wurtzite GaSb in P63mc; DFT (LDA); lowest optical phonon at the zone centre (negative if imaginary) 35.99 cm⁻¹
strontium zirconium tin oxide (Sr2ZrSnO6) in I4/m, No. 87; rigid-ion Morse (force field); lowest optical phonon at the zone centre (negative if imaginary) -45.29 cm⁻¹
platinum palladium silicide (PtPdSi) in P-62m, No. 189, -1% biaxial strain in the (0001) plane; DFT-PBE; lowest optical phonon at the zone centre (negative if imaginary) 52.90 cm⁻¹
ZrGeO4 (zirconium germanate) in I-4m2, No. 119; SevenNet-0 (machine-learned potential); lowest optical phonon at the zone centre (negative if imaginary) 126.2 cm⁻¹
indium aluminum oxide (InAlO3) in P63/mmc, No. 194, at 1.5 GPa; DFT-PBEsol; lowest optical phonon at the zone centre (negative if imaginary) 91.48 cm⁻¹; mean electronic relative permittivity 3.935; long-wavelength refractive index (mean over directions) 1.984; birefringence (extraordinary less ordinary index) -0.053
FeCoPd intermetallic in P3m1, No. 156; EAM (force field); lowest optical phonon at the zone centre (negative if imaginary) 87.33 cm⁻¹
CuSbS2 in R3m; PET-OMat-S (machine-learned potential); lowest optical phonon at the zone centre (negative if imaginary) 26.70 cm⁻¹
AuCoSn8 intermetallic in C222, No. 21; PET-OMat-S (machine-learned potential); lowest optical phonon at the zone centre (negative if imaginary) 39.87 cm⁻¹
potassium scandium hafnium oxide (KScHf2O6) in Pmm2, No. 25; MACE-MPA-0 (machine-learned potential); lowest optical phonon at the zone centre (negative if imaginary) -143.9 cm⁻¹
ordered Mg0.2Cd0.8O in I-4m2, No. 119; PET-OMat-S (machine-learned potential); lowest optical phonon at the zone centre (negative if imaginary) 51.35 cm⁻¹
ordered Ga2Sb0.5P2As0.5 in R3m, No. 160; PET-MAD-S 1.6 (machine-learned potential); lowest optical phonon at the zone centre (negative if imaginary) 20.53 cm⁻¹
L10 PtZn, -2.4% biaxial strain in the (001) plane; DFT-PBE; lowest optical phonon at the zone centre (negative if imaginary) 141.8 cm⁻¹
ordered MoSe0.5S1.5, atomically thin sheet, +1.6% biaxial strain in its plane; Stillinger-Weber (force field); lowest optical phonon at the zone centre (negative if imaginary) 134.5 cm⁻¹
Pd3Cu3Sn2 intermetallic in R-3m, No. 166; MACE-MPA-0 (machine-learned potential); lowest optical phonon at the zone centre (negative if imaginary) 58.48 cm⁻¹
PtAu intermetallic in P-6m2, No. 187, +2.25% biaxial strain in the (0001) plane, other dimensions held; DFT-PBEsol; lowest optical phonon at the zone centre (negative if imaginary) 36.28 cm⁻¹
hcp silver in P63/mmc, No. 194, +1.5% biaxial strain in the (0001) plane, other dimensions held; SCC-DFTB (tight binding); lowest optical phonon at the zone centre (negative if imaginary) 40.78 cm⁻¹
FeCo7 intermetallic in Pmm2, No. 25; EAM (force field); lowest optical phonon at the zone centre (negative if imaginary) 78.19 cm⁻¹
BaSeS in Cc; DFT (LDA); lowest optical phonon at the zone centre (negative if imaginary) 57.05 cm⁻¹
LiH2N in P42/ncm; PBE+D3(BJ); lowest optical phonon at the zone centre (negative if imaginary) 137.0 cm⁻¹; mean electronic relative permittivity 3.028; long-wavelength refractive index (mean over directions) 1.740; birefringence (extraordinary less ordinary index) -0.045
Rh2S3 (rhodium(III) sulfide) in R-3c, No. 167, at 6 GPa; DFT-PBE; lowest optical phonon at the zone centre (negative if imaginary) 165.0 cm⁻¹
InGaAlSb3 in Imm2, +2% biaxial strain in the (100) plane; PET-OMat-S (machine-learned potential); lowest optical phonon at the zone centre (negative if imaginary) 44.07 cm⁻¹
NaBi intermetallic in P4/mmm, No. 123; optB88-vdW; lowest optical phonon at the zone centre (negative if imaginary) 106.3 cm⁻¹
ordered NiPdSi1.5Ge0.5 in Pm, No. 6; PET-OMat-S (machine-learned potential); lowest optical phonon at the zone centre (negative if imaginary) 97.66 cm⁻¹
wurtzite CdS in P63mc, +2.25% shear strain between [11-20] and [0001]; MACE-MPA-0+D3(BJ) (machine-learned potential); lowest optical phonon at the zone centre (negative if imaginary) 32.78 cm⁻¹
tantalum phosphide (Ta5P6) in P63/mcm, No. 193; SevenNet-0 (machine-learned potential); lowest optical phonon at the zone centre (negative if imaginary) -42.34 cm⁻¹
tantalum tungsten carbide (Ta3W2C5) in C2/m, No. 12; PET-OMat-S (machine-learned potential); lowest optical phonon at the zone centre (negative if imaginary) -31.24 cm⁻¹
lithium copper oxide (LiCuO) in Cmme, No. 67; DFT-PBEsol; lowest optical phonon at the zone centre (negative if imaginary) -129.9 cm⁻¹
ordered ZnS0.25Se0.5Te0.25 in Pm, No. 6; Stillinger-Weber (force field); lowest optical phonon at the zone centre (negative if imaginary) 81.10 cm⁻¹
hcp Hf in P63/mmc, -0.75% biaxial strain in the (10-10) plane; DFT (r2SCAN); lowest optical phonon at the zone centre (negative if imaginary) 88.50 cm⁻¹
YCuNi4 intermetallic in Cmmm, No. 65; MACE-MPA-0 (machine-learned potential); lowest optical phonon at the zone centre (negative if imaginary) 88.64 cm⁻¹
BiTe (bismuth monotelluride) in Fm-3m, No. 225, +1% biaxial strain in the (110) plane; PET-OMAD-S (machine-learned potential); lowest optical phonon at the zone centre (negative if imaginary) 100.7 cm⁻¹
titanium aluminum carbide (TiAlC2) in P4/mmm, No. 123; DFT-PBE; lowest optical phonon at the zone centre (negative if imaginary) 217.0 cm⁻¹